F9 K1 Te2 [No. 2]; r2SCAN+rVV10; heat of formation -2.48 eV/atom
Pt5ZnAl2 [Pbam]; r2SCAN; heat of formation -0.83 eV/atom